DFT (LDA) run on bilayer of GaSe-type Ga2SSe (Se-Ga-Ga-S from the bottom) on GaS sliding from AbbA BaaB to AbbA CbbC stacking, stacking sequence read from the bottom up, capital letters denote anions, lattice-matched by strain (remark: not checked against measurements) finished: peak interlayer shear stress (out of AbbA BaaB stacking) = 290 MPa